{"compound": "a-InGaZnO4 (low density, 5.53 g/cc)", "system": "O atom (bonded to 2 Ga and 1 Zn; 3.05 Å from the defect) at an O vacancy (charge 0; the missing O was bonded to 2 Ga and 3 Zn; nearest metals Zn at 1.7 Å, Ga at 1.7 Å, Ga at 2.3 Å, Zn at 2.4 Å and Zn at 2.5 Å)", "method": "LAK on r²SCAN geometries", "remark": "such values missed their lab check; a learned potential made the glass", "¹⁷O C_Q [MHz]": 4.23}
{"compound": "gas-phase dissociation SnH3(NHMe)⁺ → SnH2(NHMe) + H⁺", "method": "ωB97M-V//ωB97X-D3(BJ)", "remark": "not checked against measurements", "energy change on dissociation at 0 K [eV]": 8.54}
{"compound": "gaseous Mo(CO)2(NH3)⁺", "system": "quartet, cation of: amminedicarbonylmolybdenum", "method": "ωB97X-D3(BJ)", "remark": "a ground state's spin is unsure", "highest Hirshfeld spin population among the CO ligands": 0.15, "net Hirshfeld spin of the NH3 fragment": 0.05}
{"compound": "electron-impact ion-pair formation from gas-phase Hf(NCO)2 yielding Hf(NCO)⁺ and NCO⁻", "method": "r²SCAN-D4//ωB97X-D3(BJ)", "remark": "not checked against measurements", "thermodynamic threshold energy at 0 K [eV]": 8.64}
{"compound": "α-cristobalite SiO2(101) with a single-silanol density of 4.9 nm⁻²", "system": "band of the bend of OH bonded to Si (one mode per cell) at the reacting site after the step O-H* + GaMe3 → O-GaMe2* + CH4, slab model with a cell area of 1.6 nm²", "method": "DFT (PBEsol)", "remark": "not checked against measurements; the product may have lower forms", "per-cell infrared absorption intensity for light polarized normal to the surface [km/mol]": 38}
{"compound": "free-standing HfO2 slab (parent phase: tetragonal P42/nmc, orientation: (001), cation layers: 2)", "system": "indexed with a = 3.6 Å, b = 3.6 Å, c = 5.2 Å, 2 × (O → 2 F) per 25 Å² surface cell on each side", "method": "HSE06 on r²SCAN+rVV10 geometries", "remark": "not checked against measurements; the film left that phase as it relaxed, and what it became depends on the search", "area-normalized excess energy ΔE/2A (average of both faces, relative to the crystal and free HF and H2O at 0 K) [J m-2]": -1.387, "formation energy relative to bulk monoclinic P21/c and gas-phase HF and H2O at 0 K [meV per cation]": -945.6, "absolute difference in E_vac between the top and bottom surfaces [eV]": 0.00}
{"compound": "the reaction SiFI2* → SiI2* + F* on Si-terminated C49-TiSi2(021) (axes a < c < b)", "method": "harmonic transition-state theory on rev-vdW-DF2", "remark": "this method missed its lab check on barriers; an adsorbate has partly split; the surface itself rearranges; only an estimate, as no saddle converged", "log10 of the reverse reaction rate per site in s⁻¹ at unit coverages and 300 °C": 5.0}
{"compound": "gas-phase EI fragmentation pathway BH(OH)2 + e⁻ → B(OH)2 + H⁺ + 2e⁻", "method": "ωB97M-V//ωB97X-D3(BJ)", "remark": "not checked against measurements", "thermodynamic threshold energy at 0 K [eV]": 18.01}
{"compound": "ruthenium monosilicide", "space_group": "Pm-3m, No. 221", "system": "free-standing [110] NW (diameter 0.78 nm), 16 atoms/cell, cell formula Ru8Si8", "method": "DFT (r2SCAN)", "remark": "magnetic here, unlike the bulk, perhaps spuriously", "highest atom-resolved magnetic moment [μ_B]": 0.38, "lowest site magnetic moment (largest moment taken as positive) [μ_B]": -0.04, "signed sum of atomic magnetic moments in the 16-atom cell [μ_B]": 1.92}
{"compound": "(110) facet of RhAl, Al/Rh-terminated, with adsorbed AlCl", "system": "periodic surface cell of 1.01 square nanometres", "method": "optB88-vdW//rev-vdW-DF2", "remark": "not checked against measurements", "average E_ads at 1.0 adsorbates/nm², negative for exothermic adsorption [eV]": -2.96, "average E_ads at 3.0 adsorbates/nm², negative for exothermic adsorption [eV]": -2.99, "average E_ads at 4.0 adsorbates/nm², negative for exothermic adsorption [eV]": -2.98, "average E_ads at 4.9 adsorbates/nm², negative for exothermic adsorption [eV]": -2.94, "average E_ads at 5.9 adsorbates/nm², negative for exothermic adsorption [eV]": -2.91, "average E_ads at 6.9 adsorbates/nm², negative for exothermic adsorption [eV]": -2.86}
{"compound": "single Ru adatom on a pseudomorphic Ru bilayer on the Ir(111) surface", "method": "RPBE", "remark": "the same calculation in r2SCAN+rVV10 missed its lab check on metal adatoms; the added element's arrangement is assumed", "Ead, free-atom reference (negative for exothermic adsorption) [eV]": -4.971}
{"compound": "elementary step *HF → *F + *H on Cu(111)", "method": "harmonic transition-state theory on RPBE//rev-vdW-DF2", "log10(kf/s⁻¹) at 200 °C": 1.6, "log10(kf/s⁻¹) at 300 °C": 3.3, "log10(kf/s⁻¹) at 400 °C": 4.5, "log10 of the reverse reaction rate per site in s⁻¹ at unit coverages and 300 °C": 5.9, "reactive sticking coefficient at 300 °C (log10)": -9.9}
{"compound": "Si dangling bond with two Si and one O back bonds near the Si(001)/Al2O3 interface", "system": "0.6 Å into the Si from interface 1, the upper (001) face of Si against Al2O3, total charge 0, reaction: Si-H → bare Si + H in a nearby bond", "method": "HSE06 + transition-state theory with a kT/h prefactor", "remark": "one path at one site in one model; this method missed its lab check", "order of magnitude, log10(k/s⁻¹), of the forward rate with zero-point vibrational energy correction at 125 °C": -23.2, "order of magnitude, log10(k/s⁻¹), of the forward rate with zero-point vibrational energy correction at 400 °C": -8.2, "decadic logarithm of the ZPVE-corrected rate constant of the reverse reaction in s⁻¹ at 125 °C": 3.8, "decadic logarithm of the ZPVE-corrected rate constant of the reverse reaction in s⁻¹ at 400 °C": 7.8}
{"compound": "monoclinic HfO2 of space group P21/c doped with Al (6.25% of cation sites) and Si (3.12% of cation sites), compensated by vacancies on 1.56% of O sites", "system": "no applied stress, one SQS realization with cell contents Hf29Al2SiO63", "method": "r²SCAN+rVV10", "mean Bader charge on Al atoms [e]": 2.60, "mean Bader charge on Hf atoms [e]": 2.72, "mean Bader charge on Si atoms [e]": 3.29, "mean Bader charge on O atoms [e]": -1.39}
{"compound": "YMgPd", "space_group": "P-62m, No. 189", "system": "r2SCAN-relaxed structure", "method": "r²SCAN + SOC + Boltzmann transport with a constant mean free path", "remark": "the same calculation in r2SCAN missed its lab check; the mean Hall coefficient's sign depends on the scattering that is assumed; so anisotropic that a polycrystal's value can lie far from the mean", "ordinary Hall coefficient R0 at 295 K in a weak field parallel to a (negative for electron-like carriers) [×10⁻¹⁰ m³/C]": -0.889, "ordinary weak-field Hall coefficient at 295 K with the field along the c axis (negative for electron-like carriers) [×10⁻¹⁰ m³/C]": 1.41, "directional mean of the ordinary Hall coefficient for ωcτ ≪ 1 at 295 K (RH < 0 for electrons) [×10⁻¹⁰ m³/C]": -0.122}
{"compound": "an O vacancy with added N near the interface of amorphous HfO2 on amorphous InGa3Zn2O8", "system": "0.7 Å into the amorphous InGa3Zn2O8 from interface 1", "method": "TASK", "remark": "one site in one model; a metastable level in HSE06; the glass itself may hold the carrier; includes a wider rearrangement of the stack; the same calculation in HSE06 missed its lab check", "E(+1/0) − EV, with EV of amorphous InGa3Zn2O8 [eV]": 1.96}